Q: What does PBE+D3(BJ) give for trigonal SbNbAs2Cl2 (P3m1, no. 156)?
A: The lattice constant a is 3.496 Å, the cell length c is 12.77 Å, the ρ_calc is 5.347 g/cc and the mean nearest-neighbour distance is 2.682 Å.

Q: What does PET-OMat-S (machine-learned potential) give for Fe2PtPd5 (P4/mmm)?
A: The volume is 14.7 Å³ per atom.

Q: What does PET-OMat-S (machine-learned potential) give for monoclinic Li3Al2GaO6 (C2/m, no. 12)?
A: The volume is 8.6 Å³ per atom.

Q: What does PET-OMat-S (machine-learned potential) give for LaBiFe2O6 (R3) (remark: without LO-TO splitting)?
A: The ω_max(Γ) is 644 cm-1.